First-principles data

Task: estimate the r²SCAN+rVV10 result for CrSe2 (P-3m1).
Answer: resistivity times mean free path 16.1 10⁻¹⁶ Ω m², resistivity times mean free path, along the best axis 13.8 10⁻¹⁶ Ω m², resistivity times mean free path, along the worst axis 24.4 10⁻¹⁶ Ω m² and spin polarisation of the current, negative for the minority spin 35 %

Task: estimate the r²SCAN result for Ta4W (I4/m).
Answer: resistivity times mean free path 6.5 10⁻¹⁶ Ω m², resistivity times mean free path, along the best axis 4.8 10⁻¹⁶ Ω m², resistivity times mean free path, along the worst axis 7.8 10⁻¹⁶ Ω m² and spin polarisation of the current, negative for the minority spin 0.00 %